DFT results

Crystal  Symmetry  System  Method  Remark  Result
Zr5Fe4Co  P4/mmm  (110)-oriented surface, 6.6 Å thick layer  EAM (force field)  -  surface energy σ 2.28 J m⁻²
Sr6Au9Ag3Al10Cd2  P2  far configuration  PET-MAD-S 1.6 (machine-learned potential)  -  defect–defect interaction energy (negative if attractive) 0.094 eV
Zr4AlN2  Cmcm  substitutional Cl impurity at the N site, substitution level 1/8  BEEF-vdW  -  electronic density of states near the Fermi level (within about 0.4 eV) 0.465 states/eV per atom
Li2ZnSiS2Te2  C2  -  LDA  -  electron band mass 0.31 m_0
MgRuGa  -  (110)-oriented slab, ca. 14 Å thick, outermost gallium exchanged for indium  HISS  -  electron work function 4.35 eV
Mg5YPt  Cmcm  Ca substituting for Mg (10-fold site), 1 in 30  PBEsol  -  substitution energy E_sub 0.08 eV
SrPb2Te3  P-3m1  -  LAK  -  electron band mass 0.22 m_0
ordered SnS0.5Se0.5  R3m  neutral Sn monovacancy (next to 3 S), supercell size: 28 atoms, reference: pure elements  LDA  doubtful: it includes the strain energy of another functional's geometry  formation enthalpy 0.93 eV